Simulation summary

According to a collision-limit estimate on r2SCAN-D4//PBE0-D3(BJ), the gas-phase reaction Al(MeCp)3 → Al(MeCp)2 + MeCp (remark: not checked against measurements) has an upper limit of log10 k∞ (k∞ in s⁻¹) at 200 °C of -6.5, an upper limit of log10 k∞ (k∞ in s⁻¹) at 300 °C of -1.7 and an upper limit of log10 k∞ (k∞ in s⁻¹) at 400 °C of 1.7.
According to a collision-limit estimate on CCSD(T)//PBE0-D3(BJ), the gas-phase reaction AsH2(OiPr) → AsH2 + OiPr (remark: not checked against measurements) has an upper limit of log10 k∞ (k∞ in s⁻¹) at 200 °C of -12.7, an upper limit of log10 k∞ (k∞ in s⁻¹) at 300 °C of -7.3 and an upper limit of log10 k∞ (k∞ in s⁻¹) at 400 °C of -3.5.
According to a collision-limit estimate on PBE0-D3(BJ), the gas-phase reaction Zr(MeCp)(OH)3 → Zr(MeCp)(OH)2 + OH (remark: not checked against measurements) has an upper limit of log10 k∞ (k∞ in s⁻¹) at 200 °C of -34.6, an upper limit of log10 k∞ (k∞ in s⁻¹) at 300 °C of -25.5 and an upper limit of log10 k∞ (k∞ in s⁻¹) at 400 °C of -19.1.
According to a collision-limit estimate on r2SCAN-D4//PBE0-D3(BJ), the gas-phase reaction AlH2(iBu) → AlH2 + iBu (remark: not checked against measurements) has an upper limit of log10 k∞ (k∞ in s⁻¹) at 200 °C of -13.8, an upper limit of log10 k∞ (k∞ in s⁻¹) at 300 °C of -8.1 and an upper limit of log10 k∞ (k∞ in s⁻¹) at 400 °C of -4.1.